| compound | space group | system | theory | density of states within about 0.4 eV of the Fermi level [states/eV per atom] |
|---|---|---|---|---|
| Ga3InBa2Ge4 | P-4m2 | neutral antisite In on the Ge sublattice (site 3 of 3), periodic cell with 30 atoms | r²SCAN | 0.277 |